Simulation summary

DFT (r2SCAN) gives the (110) surface of Bi2Ru2O7 (Fd-3m) a work function of 4.58 eV.

DFT (r2SCAN) predicts that a (001) slab of CaIrAl4Si2 (No. 123) has a work function of 3.02 eV.